| Crystal | Space group | Theory | abs. cross section per particle volume (small sphere in water, 400–700 nm) [μm²/μm³] | abs. cross section per particle volume (small sphere in water, 700–1350 nm) [μm²/μm³] |
|---|---|---|---|---|
| Ba3Mg3Ag8 | Immm | r²SCAN | 30 | 4.7 |
| RhHfTe4 | P2/m | r2SCAN+rVV10 | 14 | 5.5 |